{"formula": "ordered Hf₀.₅Ti₀.₅C", "sg": "#59", "xc": "AM05", "density of states within about 0.2 eV of the Fermi level [states/eV per atom]": 0.149}
{"formula": "Pt₃Mo", "sg": "#139", "xc": "LDA", "density of states within about 0.2 eV of the Fermi level [states/eV per atom]": 0.753, "mean Fermi velocity [10⁵ m/s]": 4.358}
{"formula": "CoIn₄", "sg": "#87", "case": "on the lattice of Mg4Co", "xc": "r²SCAN", "density of states within about 0.2 eV of the Fermi level [states/eV per atom]": 0.658}
{"formula": "Sn₄Mn", "sg": "#229", "xc": "GGA-PBEsol", "density of states within about 0.2 eV of the Fermi level [states/eV per atom]": 0.560, "spin polarisation near the Fermi level [%]": 8.53, "shear modulus (Hill average) [GPa]": 29.61, "Young's modulus (Hill average) [GPa]": 75.61, "elastic constant C11 [GPa]": 103.4, "elastic constant C12 [GPa]": 32.95}